Computed values

amorphous In-Ga-Zn oxide (In:Ga:Zn = 4:1:1), Zn atom (bonded to 4 O; 3.41 Å from the defect) at an O vacancy holding two H (charge 0; as two H on metals; the missing O was bonded to 4 In; nearest metals In at 2.1 Å, In at 2.2 Å, In at 2.3 Å, In at 2.4 Å and Ga at 3.2 Å) / HSE06 on r²SCAN geometries (remark: such values missed their lab check; a learned potential made the glass; the sign means little, as η is near 1) / quadrupole coupling C_Q of ⁶⁷Zn: 13.0 MHz
non-crystalline In–Ga–Zn oxide with [In]:[Ga]:[Zn] = 1:3:2, interstitial H (charge 0; as H on metal; nearest metals In at 2.2 Å, Ga at 2.7 Å, Ga at 2.9 Å, Zn at 3.0 Å and Zn at 3.0 Å) / HSE06 (remark: not checked against measurements; a learned potential made the glass) / energy relative to the mean of the two neighbouring charge states (positive if this form is never stable, counting only the hydride at -1): 1.89 eV
antipolar o-Hf$_{0.5}$Zr$_{0.5}$O$_2$ (Pbca) with 6.25% Mg cation substitution compensated by 3.12% vacancies on the O sublattice, epitaxially strained to the (001) plane of the polar phase at +2% biaxial strain, in its own lowest-energy orientation, single Hf$_{15}$Zr$_{15}$Mg$_2$O$_{62}$ SQS / r²SCAN+rVV10 (remark: not checked against measurements) / energy relative to the polar Pca21 film: -21.4 meV per formula unit
stibnite Sb$_2$S$_3$, Co interstitial defect / r²SCAN+rVV10 with HSE06 band edges (remark: a lower state may be missing; less sure for a partly filled d or f shell) / transition level above valence band (+2/+1): 0.89 eV / transition level below conduction band (+2/+1): 0.94 eV / transition level above valence band (+1/-3): 1.33 eV / transition level below conduction band (+1/-3): 0.50 eV
InGaZnO$_4$ (amorphous), reaction In-O + H2S → In-SH + H-O of one molecule with one In-O bond, one 2.09 Å bond, chosen for its low-lying saddle point, between the attacked In (bonded to 5 O) and the leaving O (bonded to 1 Zn and 2 In, at 93° and 132° to the bond) / rev-vdW-DF2 on r²SCAN+rVV10 geometries (remark: the same calculation in r2SCAN+rVV10 missed its lab check on reaction energies; a learned potential made the glass; other bonds change too; the search is unsure in glasses with a metal; the molecule falls apart with next to no barrier; includes a lasting rearrangement of the glass) / reaction energy (from the free gas and the empty glass, negative if favourable): 0.35 eV
H-containing amorphous SiOCN (11 at.% H, simulated as Si$_{40}$O$_{40}$N$_{18}$C$_{10}$H$_{14}$), reaction Si-N + CH3OH → Si-OCH3 + H-N of one molecule with one Si-N bond, for a single 1.74 Å bond selected for its low transition-state energy, attacked Si coordinated by 1 O and 3 N, leaving N by 3 Si at 110° and 115° to that bond / PBE0-D3(BJ) on r²SCAN+rVV10 geometries (remark: the same calculation in r2SCAN+rVV10 missed its lab check on reaction energies; the glass is a bond-switching model; the attacked bond doesn't fully break) / reaction energy (from the free gas and the empty glass, negative if favourable): -0.18 eV
ZrHfO$_4$ (Pc), O-site S, at an O site coordinated by 2 Hf and 1 Zr (mean distance 2.11 Å), magnetic moment 0 μB in charge state +4 and 1 μB in charge state +3, metastable configuration in charge state +4 / HISS (remark: it has rearranged away from the named sites; one charge is never the lowest (negative U); such barriers missed their lab check, and real ones can be far lower) / classical capture barrier from the configuration-coordinate curves (electron capture at charge +4): 1.64 eV / Marcus capture barrier (electron capture at charge +4): 0.37 eV
Cu (Fm-3m), ordered substitutional alloy with P occupying 1/16 of the Cu sites, neutral Cu$_{15}$P cell with Im-3m symmetry, [110] tension, lateral contraction and shears free to relax / r2SCAN / strain energy (at 1% tensile strain): 0.5 meV/atom / strain energy (at 2.5% tensile strain): 2.7 meV/atom / strain energy (at 5% tensile strain): 8.9 meV/atom / strain energy (at 6.2% tensile strain): 12.7 meV/atom / strain energy (at 7.5% tensile strain): 16.5 meV/atom / strain energy (at 8.8% tensile strain): 20.3 meV/atom
TiSi$_2$ (Cmcm), C49 structure, axes a < c < b, uniaxial tension along [001], other stresses relaxed / r2SCAN / true tensile stress (at 1% tensile strain): 2.79 GPa / true tensile stress (at 2.5% tensile strain): 6.85 GPa / true tensile stress (at 5% tensile strain): 13.1 GPa / true tensile stress (at 7.5% tensile strain): 18.4 GPa / true tensile stress (at 10% tensile strain): 21.6 GPa / true tensile stress (at 12.5% tensile strain): 24.3 GPa
Ir (Fm-3m), isolated 5.01 nm thick (100) slab, number of atomic layers: 26, T: 300 K, transport axis: [001] / r2SCAN (remark: not checked against measurements) / ballistic conductance per width: 111 G₀/nm / ballistic conductance per cross-sectional area: 1.71 ×10¹⁵ S/m² / ratio to the bulk's ballistic conductance per area: 0.845 / ratio to the bulk's conductivity (at the same constant relaxation time): 0.717
surface reaction CHCHO_ads → HCO_ads + CH_ads over Rh(100) / rev-vdW-DF2 (remark: this method missed its lab check) / activation barrier from the adsorbed reactant: 1.14 eV
amorphous In-Ga mixed oxide with a molar In-to-Ga ratio of 1:5, O atom (neighbours Ga at 1.85 Å (which has 4 O), Ga at 1.90 Å (5 O), In at 2.10 Å (6 O); 2.37 Å from the defect) at an O vacancy (charge +2; the missing O was bonded to 1 In and 2 Ga; nearest metals In at 2.3 Å, Ga at 2.5 Å, Ga at 2.9 Å, Ga at 3.1 Å and Ga at 3.3 Å) / HSE06 on r²SCAN geometries (remark: such values missed their lab check; a learned potential made the glass; includes a lasting rearrangement of the glass) / quadrupole coupling C_Q of ¹⁷O: 5.55 MHz / field-gradient asymmetry η: 0.79
MnP-type RhSi(011) slab in which one Rh atom 3.3 Å below the Si-terminated surface is replaced by Sc, shortest axis b, longest axis c / RPBE on rescaled rev-vdW-DF2 geometries (remark: the same calculation in rev-vdW-DF2 missed its lab check on pure metals) / substitution energy (Sc taken from solid Sc, Rh returned to solid Rh): 0.97 eV
2-atom Bi cluster on Ru(0001) covered by a full monolayer of H in fcc hollow sites, lowest-energy isomer identified, without surface reaction / PBEsol (remark: the same calculation in r2SCAN+rVV10 missed its lab check; includes the adatoms' reaction with the surface's H) / binding energy per atom against isolated adatoms (positive if bound): -0.04 eV / energy to detach one atom as an isolated adatom: -0.07 eV
aqueous conversion of [MnI(H2O)5]⁺ (octahedral, sextet) to [MnI(H2O)4]⁺ (trigonal bipyramidal, sextet), H₂O(l) used to balance the equation / PBE0-D3(BJ)/SMD//B3LYP-D4 with no outer waters (remark: not checked against measurements) / standard Gibbs energy change at 25 °C: 9.3 kJ/mol
H_i near the a-La$_2$O$_3$/a-SiO$_2$ interface, 5.3 Å from interface 2 in a-La$_2$O$_3$, bonded to 1 O for q = +1 and to 3 La for q = -1 / HSE06 (remark: one site in one model; the H stays a proton, with its electrons on the stack's own atoms; not converged with the cell's size; this method missed its lab check) / effective correlation energy U (charge 0): -1.78 eV